First-principles data

Task: estimate the DFT-LDA result for CaPb3Te2Br4 (Pm) (remark: doubtful: it includes the strain energy of another functional's geometry).
Answer: energy of mixing from Pb2TeBr2 and Ca2TeBr2 in the R-3m structure -0.171 meV/atom